First-principles data

| Compound | Space group | Method | N(E) within ~0.4 eV of EF [states/eV per atom] |
|---|---|---|---|
| Pt2WTiSi4 | P2/m | DFT-PBEsol | 0.406 |
| Nb2C | Pnma | DFT (LDA) | 0.502 |